MgSiZn (F-43m) / DFT-LDA / theoretical band-gap energy 0.00 eV
As2Ca3P (P-62m) / HISS+SOC / theoretical band-gap energy 0.72 eV
PbTa2 (I4/mmm), -3.6% biaxial strain in the (110) plane / MS2 / theoretical band-gap energy 0.00 eV
Ba2CaSe4Sr (Cmmm) / GW (G₀W₀@HSE06) / theoretical band-gap energy 3.49 eV
In3ScSe6Y2 (C2/m) / HSE06 hybrid DFT / theoretical band-gap energy 1.03 eV
PdV5 (Cmmm), -0.75% uniaxial strain along [001] / HSE06 hybrid DFT / theoretical band-gap energy 0.00 eV
OBr2 (I41/amd) / HSE06+D3(BJ) / theoretical band-gap energy 1.85 eV
Al4BP5 (R3m) / DFT (PBEsol) / theoretical band-gap energy 1.07 eV
BiBrCaS2 (C2/m), +3% biaxial strain in the (010) plane / HSE06 hybrid DFT / theoretical band-gap energy 2.77 eV
As4CdPb2Zn (I-4) / HISS / theoretical band-gap energy 0.00 eV
BiBr6KNa2 (R3), +1.6% biaxial strain in the (0001) plane / DFT-LDA / theoretical band-gap energy 3.43 eV
CoCu4PtSc6 (C2/m) / HSE06 hybrid DFT / theoretical band-gap energy 0.00 eV
As2B3GaSb2 (Cm), +1% uniaxial strain along [010] / LAK / theoretical band-gap energy 0.26 eV
AsCuSr (P63/mmc) / HSE06 hybrid DFT / theoretical band-gap energy 0.68 eV
Cu2GaS4Tl (I-42m) / HSE06 hybrid DFT / theoretical band-gap energy 0.62 eV
alpha-Bi2O5Se (Aem2), +0.8% uniaxial strain along [001] / r2SCAN+D3(BJ) / theoretical band-gap energy 3.38 eV
Ge4Si3C (Pm) / SCAN / theoretical band-gap energy 0.00 eV
MnRu2As (Fm-3m) / HISS / theoretical band-gap energy 0.00 eV
Na2Te4TiTl2 (C222) / TM / theoretical band-gap energy 1.30 eV
AsIn4P2Sb (P3m1) / HSE06 hybrid DFT / theoretical band-gap energy 0.00 eV
Cu2CdGeTe4 (I-42m) / evGW@r2SCAN / theoretical band-gap energy 0.34 eV
Mo4Re2TaTi (R-3m) / HSE06 hybrid DFT / theoretical band-gap energy 0.00 eV
MoPdV2 (P4/nmm), on the lattice of V2MoAu / HSE12 / theoretical band-gap energy 0.00 eV
CaNb2O6 (C2/m) / DFT (PBEsol) / theoretical band-gap energy 3.65 eV
La2O3 (Pbcn) / DSH / theoretical band-gap energy 6.54 eV [experiment: La2O3 (P-3m1): band gap = 6.0 eV (indirect, approximate)]
In5AlP4Sb2 (P3m1), +1.5% uniaxial strain along [1-100] / DFT-LDA / theoretical band-gap energy 0.00 eV
HgPb2SSe2 (P3m1), on the lattice of Cd2HgSSe2 / r2SCAN meta-GGA (remark: doubtful: a control may not isolate what it is meant to, or may not be quite as described) / theoretical band-gap energy 0.34 eV
ordered MgSe0.5Te0.5 (I-42d) / HLE17 / theoretical band-gap energy 3.25 eV
HfMoTaW (F-43m) / HISS / theoretical band-gap energy 0.00 eV
Al2GaP3 (I-4m2), +1% biaxial strain in the (001) plane / r2SCAN meta-GGA / theoretical band-gap energy 1.82 eV
AlGa2N4Sc (Pmm2), +1% uniaxial strain along [100] / HSE06 hybrid DFT / theoretical band-gap energy 3.76 eV
CdHfN2 (R-3m) / HSE06 hybrid DFT / theoretical band-gap energy 2.84 eV